According to HSE06 with spin–orbit coupling, Si0.40625Ge0.59375/Ge on Si0.1875Ge0.8125(001) has a conduction band step from Si0.40625Ge0.59375 to Ge of 0.211 eV, a valence band step from Ge to Si0.40625Ge0.59375 of -0.329 eV, a computed band gap Eg of Si0.40625Ge0.59375 of 0.827 eV and a computed band gap Eg of Ge of 0.710 eV.
At the r2SCAN+rVV10 with HSE06 band edges level, the titanium ditelluride–single-layer tin monoxide interface (remark: this method failed a lab check: a barrier's change between two contacts, against spectra) shows an n-SBH of 2.613 eV and a p-SBH of 1.375 eV.
At the DFT (r2SCAN) level, the chromium diphosphide/zinc oxide (10-10) interface shows an interfacial energy γ of 1.48 J/m².
At the r2SCAN+rVV10 level, a cadmium tin arsenide (110)/AlInAs2(100) [zincblende (110)] junction (remark: not checked against measurements) shows a valence band step from AlInAs2 to CdSnAs2 of 0.17 eV and a conduction band step from AlInAs2 to CdSnAs2 of -0.96 eV.
At the r2SCAN with HSE06 band edges level, crystalline Nb3AlN4 on zirconia, with 2 interfacial O atoms per nm² (remark: a learned potential made the glass; doubtful) shows a p-SBH of 3.952 eV.
At the r2SCAN+rVV10 with HSE06 band edges level, P63/mmc Tl(0001) on R-3m B6O(0001) (remark: this method failed a lab check: a barrier's change between two metals on one substrate) shows an n-SBH of 0.57 eV and a p-SBH of 2.24 eV.
According to r2SCAN with hybrid band edges, amorphous Ga0.9Sn0.1O1.55 on 4H-SiC (remark: a learned potential made the glass; this method failed a lab check: barrier for electrons) has an electron barrier height of -1.322 eV.
According to r2SCAN+rVV10 with HSE06 band edges, aluminum(110) on a barium zincate (01-12) substrate (remark: this method failed a lab check: a barrier's change between two metals on one substrate) has an n-SBH of 1.71 eV and a p-SBH of 2.27 eV.
At the r2SCAN+rVV10 level, Fm-3m BaF2(111) on Fm-3m NiSi2(111) (remark: this method missed its lab check) shows an out-of-plane static dielectric constant of the film of 7.41.
At the r2SCAN with HSE06 band edges level, the WNi4/SiGe(001) interface (remark: this method failed its lab check) shows an n-SBH of 0.70 eV and a p-SBH of 0.33 eV.
At the r2SCAN+rVV10 with HSE06 band edges level, a bismuth selenide (0001)/disilicon dinitride oxide (110) junction shows a valence band step from Si2N2O to Bi2Se3 of 0.87 eV.
According to r2SCAN+rVV10, gold(111)/barium sulfate (001) has an interlayer distance at the interface of 2.50 angstrom.
At the r2SCAN with HSE06 band edges level, largely disordered TlZr on alumina, with 4.5 interfacial O atoms per nm² (remark: a learned potential made the glass; doubtful) shows a p-SBH of 4.559 eV.
According to HSE06 with spin–orbit coupling, Al0.875Ga0.125As0.875P0.125/Ga0.6875Al0.3125As on GaAs(110) has a conduction band step from Al0.875Ga0.125As0.875P0.125 to Ga0.6875Al0.3125As of 0.121 eV, a valence band step from Ga0.6875Al0.3125As to Al0.875Ga0.125As0.875P0.125 of -0.382 eV, a computed band gap Eg of Al0.875Ga0.125As0.875P0.125 of 1.980 eV and a computed band gap Eg of Ga0.6875Al0.3125As of 1.719 eV.
At the r2SCAN+rVV10 level, CuAu(101)/N-terminated ε-TaN-type tantalum nitride (11−21) shows an interfacial cleavage energy of 2.18 J/m², a work of adhesion (limited to the metal's work of cohesion) of 2.18 J/m², an angle of contact of 57 ° and an interlayer distance at the interface of 1.83 angstrom.
According to r2SCAN+rVV10, I4/mcm Mo5Si3(110) on Pmmn Cu3Al(100) has a work of separation (WoS) of 3.49 J/m², a minimum atom–atom distance between film and substrate of 2.37 angstrom and a ΔΦ (Mo5Si3 relative to Cu3Al) of -0.47 eV.
According to dielectric-dependent PBE0, a B0.9P0.1O1.6 gate dielectric on Ge7Sn (remark: a learned potential made the glass; this method failed its lab check) has a computed insulator band gap of 10.512 eV.
At the r2SCAN+rVV10 with HSE06 band edges level, an AlGaAs2(100) [zincblende (110)]/ScAlN2(110) [wurtzite (10-10)] junction shows a valence band step from ScAlN2 to AlGaAs2 of 1.42 eV and a conduction band step from ScAlN2 to AlGaAs2 of -1.04 eV.
At the hybrid DFT (HSE06) level, Tl substituting for Ge or Si at the Ge/Si(110) heterointerface (1.59·10¹⁴ at./cm²) shows a substitutional impurity energy in the bulk of the silicon, referenced to the principal interfacial site of 0.36 eV, a relative energy when substituting for Ge in the first Ge atomic layer (main interface site = 0) of 0.05 eV, a dopant energy on the Ge lattice site in the second Ge atomic layer from the interface, relative to the primary interface site of 0.00 eV and a substitutional impurity energy in the bulk of the germanium, referenced to the principal interfacial site of -0.04 eV.
According to DFT (r2SCAN), largely disordered Ir3Lu on zirconia, with 7 interfacial O atoms per nm² (remark: a learned potential made the glass; this method failed its lab check) has a Φm,eff of 4.866 eV.
At the DFT (r2SCAN) level, the niobium disilicide/c-BN(001) interface shows an interfacial energy γ of 3.88 J/m².
At the hybrid DFT (HSE06) level, type-B NiSi2 contact on Si(111), NiSi2(111)∥Si(111), with Sn dopant atoms on interfacial Si sites (1.95·10¹⁴ at./cm²) (remark: an idealized interface; the same calculation in r2SCAN failed its lab check) shows a substitutional impurity energy in the bulk of the silicon, referenced to the principal interfacial site of 0.31 eV, an energy difference ΔE (substitutional site in the 3rd Si atomic plane minus main interfacial site) of 0.29 eV, an energy with respect to the main interfacial site when replacing silicon in the first atomic layer of NiSi2 of 0.00 eV and a site energy when replacing silicon in the interior of NiSi2, with the main interface site taken as zero of 0.76 eV.
According to r2SCAN+rVV10, chromium(110)/Sn-terminated calcium stannate (010) (remark: the interface didn't stay intact) has an interlayer distance at the interface of 1.26 angstrom.
According to DFT (r2SCAN), BaSi6 on Si(001), with segregated Ga has an interfacial energy γ of 0.15 J/m².
At the r2SCAN+rVV10 with HSE06 band edges level, an Y3TaO7(010)/copper tantalum sulfide (100) junction shows a valence band step from Cu3TaS4 to Y3TaO7 of -2.38 eV and a conduction band step from Cu3TaS4 to Y3TaO7 of -0.16 eV.
At the DFT (r2SCAN) level, the Au5Sn/diamond(001) interface shows an interfacial energy γ of 3.83 J/m².
At the HSE06 with spin–orbit coupling level, In0.0625Al0.75Ga0.1875N/Ga0.6875Al0.3125N on GaN(0001) shows a conduction band step from In0.0625Al0.75Ga0.1875N to Ga0.6875Al0.3125N of -0.356 eV, a computed band gap Eg of In0.0625Al0.75Ga0.1875N of 4.361 eV and a computed band gap Eg of Ga0.6875Al0.3125N of 3.795 eV.
At the r2SCAN+rVV10 level, Na(110) on BeAl2O4(101) (olivine structure) (remark: this method failed a lab check: a work of adhesion's change between two substrates) shows an interfacial cleavage energy of 0.95 J/m², a work of adhesion (limited to the metal's work of cohesion) of 0.53 J/m² and an angle of contact of 0 °.
At the a dielectric-dependent hybrid with spin–orbit coupling level, β-Al0.25In0.5Ga1.25O3/β-Ga2O3 on β-In0.25Ga1.75O3(−201) (remark: this method failed a lab check: barrier for holes) shows a valence band step from β-Ga2O3 to β-Al0.25In0.5Ga1.25O3 of 0.256 eV.
According to r2SCAN+rVV10 with HSE06 band edges, a zinc tin phosphide (110)/AlInAs2(112) [zincblende (110)] junction, lattice match 4 (remark: not checked against measurements) has a valence band step from AlInAs2 to ZnSnP2 of -0.17 eV and a conduction band step from AlInAs2 to ZnSnP2 of 0.15 eV.
At the r2SCAN+rVV10 level, BaAgP(0001)/rhombohedral gallium oxide (0001) shows a work of separation (WoS) of 1.28 J/m², a minimum atom–atom distance between film and substrate of 2.36 angstrom and an interface dipole of -1.42 eV.
At the r2SCAN+rVV10 level, calcium metaantimonate (11-20)/scandium vanadate (110) shows a work of separation (WoS) of 1.79 J/m², a minimum atom–atom distance between film and substrate of 1.85 angstrom and an interface dipole of -0.09 eV.